amorphous Ga-Zn oxide (Ga:Zn = 2:1), O atom (bonded to 2 Ga and 1 Zn; 2.99 Å from the defect) at an O vacancy (charge 0; the missing O was bonded to 3 Ga; nearest metals Ga at 1.5 Å, Ga at 1.9 Å, Ga at 2.2 Å, Ga at 3.1 Å and Zn at 3.4 Å) / LAK on r2SCAN geometries (remark: such values missed their lab check; a learned potential made the glass; includes a lasting rearrangement of the glass) / electric quadrupole coupling constant C_Q of the O-17 nucleus: 5.54 MHz